Simulation summary

## trigonal C2NV6 (P-3m1, No. 164)
r2SCAN meta-GGA results
imaginary part of the dielectric constant due to interband transitions at 0.5 eV: 87
imaginary part of the dielectric constant due to interband transitions at 0.75 eV: 59
imaginary part of the dielectric constant due to interband transitions at 1 eV: 44
imaginary part of the dielectric constant due to interband transitions at 1.25 eV: 37
imaginary part of the dielectric constant due to interband transitions at 1.5 eV: 31
imaginary part of the dielectric constant due to interband transitions at 2 eV: 27

## hexagonal Nb3S6Si (P6_322, No. 182)
r2SCAN meta-GGA results
imaginary part of the dielectric constant due to interband transitions at 3 eV: 12
imaginary part of the dielectric constant due to interband transitions at 5 eV: 12

## tetragonal CoNiTa4 (P4/mcc, No. 124)
r2SCAN meta-GGA results
imaginary part of the dielectric constant due to interband transitions at 3 eV: 19
imaginary part of the dielectric constant due to interband transitions at 5 eV: 13

## hexagonal Ca5Pt3 (P6_3/mcm, No. 193)
r2SCAN meta-GGA results
imaginary part of the dielectric constant due to interband transitions at 3 eV: 6.2
imaginary part of the dielectric constant due to interband transitions at 5 eV: 5.9

## tetragonal GaGe3La2Zn4 (P-4m2, No. 115)
r2SCAN meta-GGA results
imaginary part of the dielectric constant due to interband transitions at 3 eV: 19
imaginary part of the dielectric constant due to interband transitions at 5 eV: 7.4

## tetragonal vanadium-gallium (V3Ga) (P4/mmm, No. 123)
r2SCAN meta-GGA results
imaginary part of the dielectric constant due to interband transitions at 0.5 eV: 53
imaginary part of the dielectric constant due to interband transitions at 0.75 eV: 41
imaginary part of the dielectric constant due to interband transitions at 1 eV: 35
imaginary part of the dielectric constant due to interband transitions at 1.25 eV: 33
imaginary part of the dielectric constant due to interband transitions at 1.5 eV: 32
imaginary part of the dielectric constant due to interband transitions at 2 eV: 28

## hexagonal CoGe2Hf6 (P-62m, No. 189)
r2SCAN meta-GGA results
imaginary part of the dielectric constant due to interband transitions at 3 eV: 15
imaginary part of the dielectric constant due to interband transitions at 5 eV: 8.6

## tetragonal Ag3AlPd12 (P4/mmm, No. 123)
r2SCAN meta-GGA results
imaginary part of the dielectric constant due to interband transitions at 0.5 eV: 77
imaginary part of the dielectric constant due to interband transitions at 0.75 eV: 41
imaginary part of the dielectric constant due to interband transitions at 1 eV: 31
imaginary part of the dielectric constant due to interband transitions at 1.25 eV: 25
imaginary part of the dielectric constant due to interband transitions at 1.5 eV: 22
imaginary part of the dielectric constant due to interband transitions at 2 eV: 16